Simulation summary

| Formula | Case | Theory | Remark | Result |
|---|---|---|---|---|
| m-hafnium dioxide | N–Si defect pair ($\mathrm{N_{O}}$–$\mathrm{Si_{Hf}}$), charge -1, on the O site with 4 Hf at 2.14 to 2.25 Å, atom: N with 1 Si at 1.76 Å and 3 Hf at 2.22 to 2.30 Å, part of the defect | r2SCAN ΔSCF | such values missed their lab check | N 1s core-level shift with respect to N_O in the -1 charge state 0.69 eV; initial-state term of ΔE$_{B}$(N 1s) (reference: N on the O site, defect charge -1) 0.56 eV; final-state relaxation contribution to the N 1s BE shift (reference: N on the O sublattice at charge -1) 0.13 eV |
| amorphous phase of In-Ga-Zn-O with 3:1:1 cation stoichiometry | O atom (of a hydroxyl; neighbours In at 2.24 Å (which has 5 O), In at 2.33 Å (6 O), In at 2.37 Å (6 O), Zn at 2.49 Å (5 O); H at 0.972 Å; 0.97 Å from the defect) at interstitial H (charge +1; as a hydroxyl; nearest metals Zn at 2.5 Å, In at 2.7 Å, Zn at 2.7 Å, In at 2.8 Å and Zn at 2.8 Å) | LAK ΔSCF on r2SCAN geometries | a learned potential made the glass; without the cell's charged background, about 0.2 eV higher per unit of positive charge | O 1s chemical shift in binding energy, referenced to the average of all O sites in the defect-free film 1.29 eV |
| Al$_{2}$O$_{3}$ on (0001)-oriented GaN | Ga atom (bonded to 1 H at 1.54 Å and 3 N at 1.96 to 1.97 Å; 0.9 Å into the GaN from the interface at the Ga face (0001) of GaN) in a stack | r2SCAN ΔSCF on HSE06 geometries | atoms' shifts narrowly missed their lab check; one small model of the interface; the glass has partly ordered | ΔE$_{B}$(Ga 2p) referenced to the average line position inside the GaN -0.27 eV |
| free-standing Hf$_{0.5}$Zr$_{0.5}$O$_{2}$ slab (parent phase: tetragonal P42/nmc, orientation: (112), cation layers: 8) | indexed on a 3.6 × 3.6 × 5.2 Å cell, Hf and Zr in alternate planes, at +1.5% biaxial strain, bare | r2SCAN+rVV10 | not checked against measurements | in-plane stress σ along the 5.14 Å cell vector (bulk reference at the same strain, + tensile, − compressive) 6.69 GPa; bulk stress σ$_{yy}$ at the same strain (y in-plane and perpendicular to the 5.14 Å cell edge, tension positive) 1.27 GPa; magnitude of the in-plane shear stress along the 5.14 Å cell edge in the bulk crystal at the same strain 0.05 GPa |
| the aqueous cleavage of the Ge-Ge bond of Ge(GeH3)(OH)2-GeH3 (a cluster model of germanium) by F⁻ with NH4⁺ | 3 further explicit waters, etchant at 1 mol/L, its parts already together, associative path | r2SCAN-D4/SMD//B3LYP-D4 | this method missed its lab check; the change with temperature is unreliable; ωB97M-V's barriers for Ge and SiGe are far above those from measured etch rates | log₁₀(k$_{TST}$/s⁻¹) per bond (80 °C, [preassociated etchant] = 1 M) -4.2 |
| substitutional Cl on the Ru site at the Σ5(310)[001] symmetric tilt grain boundary of CsCl-type RuAl | 1.18 solute atoms per nm² | r2SCAN | not checked against measurements | segregation energy at the most favourable site relative to the corresponding bulk RuAl site, negative if bound -1.83 eV |
| Ti(NH$_{3}$)F(ads) → TiF(ads) + NH$_{3}$(ads) on mixed-terminated (N/Ti) TiN(100) | - | harmonic transition-state theory on r2SCAN+rVV10//rev-vdW-DF2 | the same calculation in rev-vdW-DF2 missed its lab check on barriers; a lower minimum than the products' lies just after the saddle | log10 of the reverse rate constant in s⁻¹ at 300 °C, per site at unit coverages 10.9 |
| hydroxylated (0001) slab of wurtzite ZnO (bridging OH: 5.6 nm⁻²) | surface Zn atom (bonded to 4 O; 1.4 Å below the surface's top heavy atom; one of 6 alike) | PBEsol ΔSCF on r2SCAN+rVV10 geometries | the slab has an unscreened polarization field; its calibration, in a metal, may not carry over | Zn 2p3/2 binding energy (referenced to the vacuum level, calibrated to one measured line) 1024.34 eV |
| Nb-substituted 2H-WSe$_{2}$ (P63/mmc, 2% of W replaced, N_Nb = 3.2×10²⁰ cm⁻³) | bulk layered crystal, periodic array of neutral dopants, at the undoped r2SCAN+rVV10 lattice, no spin-orbit coupling | r2SCAN on r2SCAN+rVV10 geometries | not checked against measurements | ratio of free-hole concentration to dopant concentration 1 |
| initially clean Al(100) after adsorption of 25.1 F atoms per nm² | reaction F(g) → F(surface), 1.27 nm² cell | RPBE//r2SCAN+rVV10 | r2SCAN+rVV10 missed its lab check; a rebuilt layer, which a real surface needn't reach | mean differential reaction energy over the range from zero to this coverage -5.34 eV |
| amorphous Si$_{3}$N$_{4}$ film surface with NH$_{2}$ and NH site densities of 4.3 and 4.3 nm⁻², respectively | reaction N-H* + Ru(EtCp)2 → N-Ru(EtCp)* + EtCpH (Ru(EtCp)2 = bis(ethylcyclopentadienyl)ruthenium) at a full inhibitor layer of methanesulfonic acid (bound by MeSO3H + NH2* → CH3SO3* + NH3; 3.4 per nm²), less one molecule per cell,, 1.16 nm² cell, gas at 10 Pa | transition-state theory on r2SCAN+rVV10 | not checked against measurements; a spectator ligand has slipped on or left its metal; an unconfirmed saddle; its edge-sharing tetrahedra may be unusually reactive; one patch of a glass that a learned potential made; the slab has a lower form; with estimated vibrations | Arrhenius activation energy of the reaction from the adsorbed state at 250 °C 3.26 eV; log10 A (s⁻¹), reaction from the adsorbed state, 250 °C 12.9; log10 of the rate constant from the adsorbed state in s⁻¹ at 250 °C -18.5; log10 of the rate constant of the reverse reaction in s⁻¹ at 250 °C 1.4; log10 of the reaction probability at 250 °C -29.3 |
| W adatom on free-standing O-doped 1H-WS$_{2}$ monolayer (one upper-face S replaced by O) | - | RPBE on r2SCAN+rVV10 geometries | not checked against measurements; a trap on the path costs more to leave; from below, a trap on the path costs more to leave; assumes that the spin changes freely | E$_{a}$ for penetration of the sheet from above, from the landing site 2.44 eV; bottom-to-top penetration barrier (E$_{b}$) from the as-landed adsorbed state 2.14 eV |
| the gas-phase ion-pair formation e⁻ + SiF3(Me-amd) → SiF2(Me-amd)⁺ + F⁻ + e⁻ | Me-amd: N,N'-dimethylacetamidinato | B2GP-PLYP-D3(BJ)//ωB97X-D3(BJ) | not checked against measurements | thermochemical threshold at 0 K 8.28 eV |
| reaction RhH(PF3)4* → RhH(PF3)3* + PF3* on Si-terminated MnP-type RhSi(011) (axes b < a < c) precovered with 5.1 I per nm² | 1.58 nm² cell | rev-vdW-DF2 | this method missed its lab check on clean surfaces' barriers; the layer rearranges into a higher form than its reference, and a lower one may exist; the search may have missed a lower arrangement of the layer | intrinsic activation energy of the surface step, from the adsorbed reactant 1.09 eV; TS energy vs. gas-phase reactant 0.66 eV |
| CH$_{2}$CH$_{2}$OH* → CHCH$_{2}$OH* + H* on Co(0001) | - | harmonic transition-state theory on optB88-vdW//rev-vdW-DF2 | the same calculation in rev-vdW-DF2 missed its lab check on barriers | 200 °C forward rate constant, log10(k/s⁻¹) 9.2; 300 °C forward rate constant, log10(k/s⁻¹) 9.9; 400 °C forward rate constant, log10(k/s⁻¹) 10.4; log10 of the reverse rate constant in s⁻¹ at 300 °C, per site at unit coverages 7.8 |
| reaction Ti(N(CH3)2)3(Cp)* → Ti(CH3NCH2)(N(CH3)2)2(Cp)* + H* on Al-terminated Al3Ti(110) | - | rev-vdW-DF2 | this method puts whole depositions too far uphill | reaction energy with each species adsorbed separately 0.38 eV |